Computed values

1. Ba3Ge4Pd4 (space group No. 71): r²SCAN interband ε2 (3 eV) 7.2, interband ε2 (5 eV) 5.9
2. InPt3Sb2 (space group No. 63): r²SCAN interband ε2 (0.5 eV) 104, interband ε2 (0.75 eV) 45, interband ε2 (1 eV) 28, interband ε2 (1.25 eV) 30, interband ε2 (1.5 eV) 24, interband ε2 (2 eV) 15
3. Ni2Pt (space group No. 71): r²SCAN interband ε2 (0.5 eV) 70, interband ε2 (0.75 eV) 43, interband ε2 (1 eV) 37, interband ε2 (1.25 eV) 38, interband ε2 (1.5 eV) 36, interband ε2 (2 eV) 23
4. As5Zr2 (space group No. 63): r2SCAN+rVV10 interband ε2 (0.5 eV) 102, interband ε2 (0.75 eV) 42, interband ε2 (1 eV) 22, interband ε2 (1.25 eV) 17, interband ε2 (1.5 eV) 13, interband ε2 (2 eV) 18
5. Ca2Ge3Pd (space group No. 69): r²SCAN interband ε2 (3 eV) 12, interband ε2 (5 eV) 6.4
6. GePd2Tb (space group No. 62): r²SCAN interband ε2 (3 eV) 12, interband ε2 (5 eV) 7.6
7. Mg3Pd2Rh (space group No. 123): r²SCAN interband ε2 (0.5 eV) 58, interband ε2 (0.75 eV) 42, interband ε2 (1 eV) 33, interband ε2 (1.25 eV) 26, interband ε2 (1.5 eV) 22, interband ε2 (2 eV) 13
8. Ag3BaS3 (space group No. 176): r2SCAN+rVV10 interband ε2 (3 eV) 0.23, interband ε2 (5 eV) 8.7